| Formula | Case | Theory | Remark | Result |
|---|---|---|---|---|
| atomic H adsorbed on Al/Ir-terminated IrAl(110) precovered with 7.8 H per nm² | 1.02 nm² cell | r2SCAN+rVV10//rev-vdW-DF2 | the same calculation in rev-vdW-DF2 missed its lab check on clean surfaces | E_f [reference species: H2(g)] -0.70 eV; adsorption energy difference from the bare surface (positive if weaker) 0.03 eV |
| a-InGaZnO (In:Ga:Zn = 4:2:3) with one O atom replaced by Cl | at an O site originally bonded to In at 2.10 Å, In at 2.11 Å, In at 2.18 Å, Fermi level at the conduction band minimum, against ½Cl2 and ½O2 | r2SCAN | a learned potential made the glass; not checked against measurements; one site in one model; may include the glass's own relaxation; in a larger cell the conduction band may take its electrons | E_f (q = -1) 2.95 eV |